First-principles data

Compound	Symmetry	Case	Functional	Remark	Result
ordered Sr0.5Ca0.5MgCoGa2	P4/mmm	-	r²SCAN+rVV10	-	density of states within about 0.4 eV of the Fermi energy 0.304 states/eV per atom; DOS spin polarization near E_F 36.03 %; largest on-site spin moment 0.919 Bohr magnetons
ordered Hg0.25Zn0.75Se0.5Te0.5	P3m1	Sb at the Se position (Sb_Se) (next to 4 Zn), 1 in 8	DFT (LDA)	doubtful: it includes the strain energy of another functional's geometry	substitution energy E_sub 1.88 eV
Zr2PdGa	P4/mmm	-	OFR2	-	density of states within about 0.2 eV of the Fermi energy 0.712 states/eV per atom
HfSnS2Te2	Imma	neutral Sn-on-Hf antisite, 24-atom cell	DFT (PBEsol)	-	density of states within about 0.4 eV of the Fermi energy 0.337 states/eV per atom
LaRu2Zn2C	P4/mmm	-	r²SCAN-L	-	density of states within about 0.4 eV of the Fermi energy 0.483 states/eV per atom
Ca2In2S5	P-3m1	two-dimensional (2D) nanosheet, 2 layers	rVV10	-	ionisation energy 5.79 eV
La2Cu2O5	C2/m	(100)-oriented surface, 18.3 Å film	DFT (PBEsol)	-	E_surf 0.56 J m⁻²
Cs3RbCu2P2	Pm	-	AM05	-	theoretical maximum gap around the Fermi energy 0.820 eV; theoretical energy gap between occupied and unoccupied states 0.820 eV